DFT results

At the r²SCAN level, La9YIn2 in P4/mmm (remark: metallic, and in good metals electrons carry most of the heat) shows a Pugh's ductility index (B/G) of 1.66, a longitudinal acoustic velocity of 3.00 km/s, a shear wave velocity of 1.74 km/s, an average elastic wave velocity v$_m$ of 1.93 km/s, a T$_D$ of 177 K and a κ$_{min}$ of 0.34 W/(m K).
According to r²SCAN, VPt$_{12}$Ga$_3$ intermetallic in P4/mmm (remark: metallic, and in good metals electrons carry most of the heat) has a Pugh's ductility index (B/G) of 2.88, a longitudinal acoustic velocity of 4.42 km/s, a shear wave velocity of 2.15 km/s, an average elastic wave velocity v$_m$ of 2.42 km/s, a T$_D$ of 292 K and a κ$_{min}$ of 0.80 W/(m K).
At the r²SCAN level, BaPt$_4$In$_6$ intermetallic in P-6m2 (remark: metallic, and in good metals electrons carry most of the heat) shows a Pugh's ductility index (B/G) of 2.66, a longitudinal acoustic velocity of 3.76 km/s, a shear wave velocity of 1.88 km/s, an average elastic wave velocity v$_m$ of 2.11 km/s, a T$_D$ of 226 K and a κ$_{min}$ of 0.54 W/(m K).
According to r²SCAN, strontium niobium oxide (Sr$_5$Nb$_5$O$_{17}$) in Pnnm (remark: metallic, and in good metals electrons carry most of the heat) has a Pugh's ductility index (B/G) of 1.78, a longitudinal acoustic velocity of 6.26 km/s, a shear wave velocity of 3.55 km/s, an average elastic wave velocity v$_m$ of 3.94 km/s, a T$_D$ of 490 K and a κ$_{min}$ of 1.3 W/(m K).
At the r²SCAN level, LaBi$_6$O$_4$(PO$_4$)$_4$ in P-1 shows a Pugh's ductility index (B/G) of 1.79, a longitudinal acoustic velocity of 4.20 km/s, a shear wave velocity of 2.38 km/s, an average elastic wave velocity v$_m$ of 2.64 km/s, a T$_D$ of 327 K and a κ$_{min}$ of 0.86 W/(m K).
At the r2SCAN+U+rVV10 level, FrVBr3 in P63/mmc shows a Pugh's ductility index (B/G) of 1.85, a longitudinal acoustic velocity of 2.49 km/s, a shear wave velocity of 1.40 km/s, an average elastic wave velocity v$_m$ of 1.55 km/s, a T$_D$ of 146 K and a κ$_{min}$ of 0.29 W/(m K).
At the r²SCAN level, calcium scandium iridium germanide (Ca$_2$ScIr$_4$Ge$_3$) in P-4m2 (remark: metallic, and in good metals electrons carry most of the heat) shows a Pugh's ductility index (B/G) of 2.67, a longitudinal acoustic velocity of 4.56 km/s, a shear wave velocity of 2.28 km/s, an average elastic wave velocity v$_m$ of 2.56 km/s, a T$_D$ of 288 K and a κ$_{min}$ of 0.73 W/(m K).
At the r²SCAN level, Nb$_2$PtGa intermetallic in P2$_1$/m (remark: metallic, and in good metals electrons carry most of the heat) shows a Pugh's ductility index (B/G) of 3.32, a longitudinal acoustic velocity of 4.90 km/s, a shear wave velocity of 2.27 km/s, an average elastic wave velocity v$_m$ of 2.56 km/s, a T$_D$ of 300 K and a κ$_{min}$ of 0.82 W/(m K).
According to r²SCAN, Ga$_2$Al$_2$GeO$_8$ in C2/m has a Pugh's ductility index (B/G) of 2.01, a longitudinal acoustic velocity of 8.01 km/s, a shear wave velocity of 4.38 km/s, an average elastic wave velocity v$_m$ of 4.88 km/s, a T$_D$ of 664 K and a κ$_{min}$ of 1.9 W/(m K).
According to r²SCAN, ZrPd6Sn in P4/mmm (remark: metallic, and in good metals electrons carry most of the heat) has a Pugh's ductility index (B/G) of 2.38, a longitudinal acoustic velocity of 4.97 km/s, a shear wave velocity of 2.58 km/s, an average elastic wave velocity v$_m$ of 2.89 km/s, a T$_D$ of 341 K and a κ$_{min}$ of 0.89 W/(m K).
According to r²SCAN, Ta$_2$Ni$_9$Zn intermetallic in P4/mmm (remark: metallic, and in good metals electrons carry most of the heat) has a Pugh's ductility index (B/G) of 2.09, a longitudinal acoustic velocity of 5.69 km/s, a shear wave velocity of 3.08 km/s, an average elastic wave velocity v$_m$ of 3.44 km/s, a T$_D$ of 451 K and a κ$_{min}$ of 1.3 W/(m K).
At the r²SCAN level, manganese platinum silicide (MnPt$_7$Si$_2$) in I4/mmm (remark: metallic, and in good metals electrons carry most of the heat) shows a Pugh's ductility index (B/G) of 2.87, a longitudinal acoustic velocity of 4.52 km/s, a shear wave velocity of 2.20 km/s, an average elastic wave velocity v$_m$ of 2.47 km/s, a T$_D$ of 297 K and a κ$_{min}$ of 0.81 W/(m K).